First-principles data

Calculations on the reaction SiH2Cl2 → SiH2Cl* + Cl* (dissociative adsorption) on bare α-Al2O3(0001) (1.37 nm² cell) with r2SCAN+rVV10 yield a Si-O distance at the transition state (a bond that the reaction forms) of 2.12 Å, a Cl-Al distance at the transition state (a bond that the reaction forms) of 2.28 Å and a Si-Cl distance at the transition state (a bond that the reaction breaks) of 2.19 Å.
With r2SCAN+rVV10, we obtain for the etch step (*N)2(*NH)SiCl + H2O(g) → (*N)2(*NH)Si(OH) + HCl(g) (H2O replacing Cl) on β-Si3N4(0001) with 6.0 × 10¹⁴ NH2/cm² and 6.0 × 10¹⁴ NH/cm² (1.50 nm² cell) (remark: the saddle may be that of another motion) a Si-O distance at the transition state (a bond that the reaction forms) of 3.03 Å, a Cl-H distance at the transition state (a bond that the reaction forms) of 2.06 Å, a O-H distance at the transition state (a bond that the reaction breaks) of 0.99 Å and a Si-Cl distance at the transition state (a bond that the reaction breaks) of 3.77 Å.